orthorhombic Sc₃Al₈Ge (space group Cmmm), spin-unpolarized
functional: r2SCAN
shear modulus μ: 60.1 GPa
modulus of elasticity in tension: 148 GPa

tetragonal Nb₂ReB₂ (space group P4/mbm)
functional: PBEsol
shear modulus μ: 202 GPa
modulus of elasticity in tension: 497 GPa

Y2BiTe (space group R-3m)
functional: r2SCAN
shear modulus μ: 35 GPa
modulus of elasticity in tension: 88 GPa

ZnIn3SnN5 (space group P21)
functional: r2SCAN+rVV10
shear modulus μ: 60 GPa
modulus of elasticity in tension: 158 GPa

orthorhombic Mn₄BeB₃ (space group Imm2)
functional: r2SCAN
shear modulus μ: 169 GPa
modulus of elasticity in tension: 387 GPa

ScTaC2 (space group R-3m)
functional: r2SCAN
shear modulus μ: 189 GPa
modulus of elasticity in tension: 450 GPa

triclinic BeZr₆Cl₁₂ (space group P-1)
functional: r2SCAN
shear modulus μ: 14 GPa
modulus of elasticity in tension: 34 GPa

tetragonal CsAu₃In₄ (space group P4/mmm)
functional: r2SCAN
shear modulus μ: 17 GPa
modulus of elasticity in tension: 44 GPa

tetragonal MgZnCl₄ (space group I4₁cd)
functional: r2SCAN
shear modulus μ: 4 GPa
modulus of elasticity in tension: 10 GPa

Hf3Al3C5 (space group P63/mmc)
functional: r2SCAN
shear modulus μ: 174 GPa
modulus of elasticity in tension: 411 GPa

tetragonal Ta₃Au₄Cd₃ (space group P4/mmm)
functional: PBEsol
shear modulus μ: 44 GPa
modulus of elasticity in tension: 120 GPa

SrAl2GeO6 (space group P312)
functional: r2SCAN
shear modulus μ: 64.6 GPa
modulus of elasticity in tension: 165 GPa

monoclinic Y₂Ta₃Ge₄ (space group P2₁/c)
functional: r2SCAN
shear modulus μ: 93 GPa
modulus of elasticity in tension: 230 GPa

spinel CoRh₂O₄
functional: r2SCAN+U
shear modulus μ: 61 GPa
modulus of elasticity in tension: 167 GPa

hexagonal ScC (space group P-6m2)
functional: PBEsol
shear modulus μ: 97 GPa
modulus of elasticity in tension: 242 GPa

trigonal Sr₃FeVReO₉ (space group P3m1)
functional: r2SCAN
shear modulus μ: 97 GPa
modulus of elasticity in tension: 245 GPa

tetragonal PdPtZn₂ (space group P4/mmm)
functional: r2SCAN
shear modulus μ: 68 GPa
modulus of elasticity in tension: 181 GPa

SmCuO2 (space group R-3m)
functional: r2SCAN+U
shear modulus μ: 31 GPa
modulus of elasticity in tension: 86 GPa

Mo4TcSiB2 (space group I4/mcm)
functional: LDA
shear modulus μ: 136 GPa
modulus of elasticity in tension: 357 GPa

DyZnGa (space group Pnma)
functional: r2SCAN
shear modulus μ: 57 GPa
modulus of elasticity in tension: 135 GPa

orthorhombic Mo₃C₂ (space group Fddd)
functional: r2SCAN
shear modulus μ: 160 GPa
modulus of elasticity in tension: 401 GPa

tetragonal CdIn (space group I4₁md)
functional: r2SCAN
shear modulus μ: 9 GPa
modulus of elasticity in tension: 26 GPa

KNaNi2O4 (space group P1)
functional: r2SCAN+U
shear modulus μ: 20 GPa
modulus of elasticity in tension: 54 GPa

orthorhombic LiCaPbInSe₄ (space group Imma)
functional: r2SCAN
shear modulus μ: 28 GPa
modulus of elasticity in tension: 72 GPa

triclinic Si₂TeS (space group P1)
functional: r2SCAN+rVV10
shear modulus μ: 18 GPa
modulus of elasticity in tension: 44 GPa

monoclinic Ni₂OsIr₂ (space group C2/m)
functional: r2SCAN
shear modulus μ: 162 GPa
modulus of elasticity in tension: 417 GPa

CuHf4S8 (space group F-43m)
functional: r2SCAN+rVV10
shear modulus μ: 36 GPa
modulus of elasticity in tension: 92 GPa

rhombohedral Pt₃In₂Se₂ (space group R-3m)
functional: r2SCAN
shear modulus μ: 13 GPa
modulus of elasticity in tension: 38 GPa

monoclinic Ag₂Zn₂Fe(PO₄)₃ (space group P2₁)
functional: r2SCAN+U
shear modulus μ: 15 GPa
modulus of elasticity in tension: 41 GPa

monoclinic Y₄ZrIr₂ (space group C2/c)
functional: r2SCAN
shear modulus μ: 24 GPa
modulus of elasticity in tension: 65 GPa

monoclinic SiB₂O₅ (space group C2)
functional: r2SCAN
shear modulus μ: 94 GPa
modulus of elasticity in tension: 223 GPa

rhombohedral TlBiSe₂ (space group R-3m)
functional: r2SCAN+rVV10
shear modulus μ: 20 GPa
modulus of elasticity in tension: 53 GPa